DFT results

| Crystal | System | Method | Remark | Thermodynamically stable charge state for EF at the GaN valence band maximum [e] | Stable charge q at the GaN conduction-band edge Fermi level position [e] |
|---|---|---|---|---|---|
| C on Ga's site with added H near the interface of Si3N4 on the polar faces of GaN | 3.7 Å inside GaN from interface 1, Si3N4/GaN on the (0001) Ga face | TASK | one site in one model; shallow levels aren't counted; the passivant doesn't stay bonded at the defect | 2 | 0.00 |
| N vacancy with 2 H atoms added near the interface between Al2O3 and GaN(0001) | 0.9 Å inside GaN from interface 2, Al2O3/GaN on the (000-1) N face | HISS | one site in one model; shallow levels aren't counted; the passivant doesn't stay bonded at the defect; includes a wider rearrangement of the stack; the defect moves or rebonds away from this site | 5 | -1 |